Compound, Case, Theory, Remark, ⁷¹Ga QCC (C_Q) [MHz], Quadrupole asymmetry parameter η
amorphous InGaZnO4 of low density (5.24 g/cm³), "Ga atom (bonded to 4 O at 1.80 to 1.90 Å) (the lower in coupling of 2 such), defect-free, quenched sample 5", r2SCAN, such values missed their lab check; a learned potential made the glass, -13.5, 0.68